Computed values

Q: What does optB88-vdW//rev-vdW-DF2 give for atomic H adsorbed on Si-terminated tetragonal MoSi2(112) precovered with 7.3 H per nm² (supercell area of 1.24 nm²) (remark: the same calculation in rev-vdW-DF2 missed its lab check on clean surfaces)?
A: The ΔEf (vs. H2(g)) is -0.24 eV and the weakening of adsorption relative to the clean surface (positive if weaker) is 0.29 eV.

Q: What does DD-PBE0 give for F interstitial in amorphous InGaZnO4 (cooling rate 3 K/ps) (fluoride site at q = -1, bond lengths F–Ga 1.99 Å and F–In 2.19 Å, EF at the CBM, referenced to ½F2) (remark: a learned potential made the glass; not checked against measurements; one site in one model)?
A: The defect formation energy E^f[X^q] for q = -1 is -3.95 eV.